Calculations on Sc at the Σ5 (310)[001] symmetric tilt grain boundary in fcc Cu (one solute atom per 0.81 nm²) with r²SCAN (remark: not checked against measurements) yield a free-surface segregation energy from a substitutional site in bulk Cu (negative if bound) (solute left where the cleavage finds it) of -0.63 eV.